Computed values

Crystal; Symmetry; Functional; Result
CuTi₂Se₄; Fd-3m, No. 227; r2SCAN; "absorption of a small sphere in water (400 to 700 nm) 16 μm²/μm³; absorption of a small sphere in water (700 to 1350 nm) 6.2 μm²/μm³"
Sc₂Fe₅C₄; Fmmm, No. 69; r2SCAN; "mean Bader charge (Sc) 1.54 e; mean Bader charge (Fe) 0.43 e; mean Bader charge (C) -1.31 e"
Li₂PbZrF₈; I-4, No. 82; r2SCAN; "electron density of states mass 21 m_e; effective density of conduction states at 300 K 2.4e+21 per cm³; distance to the next conduction band 0.51 eV; hole mass 8.1 m_e; hole density of states mass 9.7 m_e; effective density of valence states at 300 K 7.6e+20 per cm³"
K₂ZnF₄; I4/mmm, No. 139; r2SCAN; "field gradient Vzz (K) -0.86 ×10²¹ V/m²; field gradient's asymmetry (K) 0.00; quadrupole coupling size (K) 1.25 MHz; highest NQR line (K) 0.625 MHz; field gradient Vzz (Zn) -1.88 ×10²¹ V/m²; field gradient's asymmetry (Zn) 0.00"
AgPtSbO₆; P-31c, No. 163; r2SCAN; "largest spin moment within a sphere 0.45 μB; mean spin splitting in the top 1 eV of filled states 0.030 eV; mean spin splitting in the bottom 1 eV of empty states 0.027 eV; largest spin polarisation of a current 0.0 %; best other order less best altermagnet 11 meV per magnetic atom"
Ti₂PdSn; P4/mmm, No. 123; r2SCAN; states at Fermi level with spin-orbit coupling 0.58 per eV per atom
Ba₂Mg; P4/mmm, No. 123; r2SCAN; "colour CIELAB (L*) 76; colour CIELAB (a*) -2; colour CIELAB (b*) 1; colour CIELAB (C*) 2"
La₂Pt₄GeAs₃; P-4m2, No. 115; r2SCAN; "electrons per atom (filled shells, La 5d) 2.1; band centre from the Fermi level (filled shells, La 5d) -2.96 eV; electrons per atom (filled shells, La 4f) 0.2; band centre from the Fermi level (filled shells, La 4f) -1.99 eV; electrons per atom (filled shells, Pt 5d) 8.8; band centre from the Fermi level (filled shells, Pt 5d) -3.82 eV"
Cu₂NiGeO₄; P2/m, No. 10; r²SCAN+U; calculated least direct gap 1.28 eV
DyHo₂YN₄; P2/m, No. 10; r2SCAN; "hole mass (along b) 0.48 m_e; hole mass (at 10° from the normal to the ab plane) 0.50 m_e; hole mass (at 10° from a) 0.51 m_e"
Ba2PdZrSe5; Cmc21; r²SCAN+rVV10; "plasma frequency 1.61 eV; rms Fermi velocity 2.78 ×10⁵ m/s; resistivity times mean free path 54.5 ×10⁻¹⁶ Ω m²; lowest plasma frequency 0.52 eV; highest plasma frequency 2.63 eV; resistivity times mean free path along best axis 20.5 ×10⁻¹⁶ Ω m²"
MnFe₃Al₄; P4/mmm, No. 123; r2SCAN; "field gradient Vzz (Mn) 5.32 ×10²¹ V/m²; field gradient's asymmetry (Mn) 0.00; quadrupole coupling size (Mn) 42.4 MHz; highest NQR line (Mn) 12.7 MHz"